Simulation summary

amorphous Si3N4 (4.3 NH2 and 4.3 NH per nm²) relative to amorphous SiO2 (4.1 OH per nm²), initial uptake of Mo(C6H6)2 with no inhibitor, under 10 Pa of precursor / transition-state theory on HSE06-D3(BJ)//r2SCAN+rVV10 (no better than guessing on published processes) (remark: r2SCAN+rVV10 missed its lab check on sticking probabilities; first steps on ideal surfaces, not a film's selectivity; one patch of a glass that a learned potential made; the limits are for a further step that takes 1 s or no time; the slab has a lower form; this approach missed its lab check on selectivity; uptake on Si3N4 may be too low; uptake on SiO2 may be too low) / lower limit of lg(r_Si3N4/r_SiO2) at 150 °C: -12.2 / lower limit of lg(r_Si3N4/r_SiO2) at 250 °C: -9.8 / lower limit of lg(r_Si3N4/r_SiO2) at 350 °C: -8.2 / upper limit of log10 of the uptake rate on Si3N4 over that on SiO2 at 150 °C: -8.7 / upper limit of log10 of the uptake rate on Si3N4 over that on SiO2 at 250 °C: -5.2 / upper limit of log10 of the uptake rate on Si3N4 over that on SiO2 at 350 °C: -2.2